Calculated properties

compound  space group  method  result
PbTi2O5  Pmmn  r2SCAN+U, harmonic  minimum Γ-point optical phonon frequency using r2SCAN with a Hubbard U correction (imaginary modes negative) 32 cm^-1; ω_max(Γ) (r2SCAN+U, no LO-TO splitting) 866 cm^-1; lowest phonon frequency at cell-doubling wave vectors (r2SCAN+U, negative if imaginary) 8 cm^-1; largest imaginary phonon frequency (r2SCAN+U, reported as negative, 0 if none) 0 cm^-1; phonon ω_max (r2SCAN+U) 948 cm^-1; average vibrational frequency from r2SCAN with a Hubbard U correction 351 cm^-1
LaCuO3  R-3c  harmonic phonons (r2SCAN+U, with PBEsol+U's Born charges)  minimum Γ-point optical phonon frequency using r2SCAN with a Hubbard U correction (imaginary modes negative) 61 cm^-1; ω_max(Γ) (r2SCAN+U, no LO-TO splitting) 604 cm^-1; lowest phonon frequency at cell-doubling wave vectors (r2SCAN+U, negative if imaginary) 67 cm^-1; largest imaginary phonon frequency (r2SCAN+U, reported as negative, 0 if none) 0 cm^-1; phonon ω_max (r2SCAN+U) 613 cm^-1; average vibrational frequency from r2SCAN with a Hubbard U correction 302 cm^-1
In3VO6  R-3  harmonic phonons (r2SCAN+U, with PBEsol+U's Born charges)  minimum Γ-point optical phonon frequency using r2SCAN with a Hubbard U correction (imaginary modes negative) 86 cm^-1; ω_max(Γ) (r2SCAN+U, no LO-TO splitting) 663 cm^-1; lowest phonon frequency at cell-doubling wave vectors (r2SCAN+U, negative if imaginary) -128 cm^-1; largest imaginary phonon frequency (r2SCAN+U, reported as negative, 0 if none) -128 cm^-1; phonon ω_max (r2SCAN+U) 669 cm^-1